DFT results

TASK run on interstitial H near the interface of amorphous Al2O3 on amorphous InGa3Zn2O8, 5.7 Å into the amorphous Al2O3 from interface 2, bonded to 1 O at charge +1, bonded to 2 Al at charge -1 (remark: one site in one model; one charge is only metastable; the same calculation in HSE06 missed its lab check) finished: (+1/0) charge transition level above the a-InGa3Zn2O8 VBM = 4.89 eV
TASK run on near-interface oxygen vacancy in a-HfO2/a-InGa3Zn2O8, 5.0 Å into the amorphous InGa3Zn2O8 from interface 1, at a site bonded to 2 Ga + 1 Zn (remark: one site in one model; one charge is only metastable; the glass itself may hold the carrier; includes a wider rearrangement of the stack; a lower structure may be missing; the same calculation in HSE06 missed its lab check) finished: (+2/0) charge transition level above the a-InGa3Zn2O8 VBM = 2.88 eV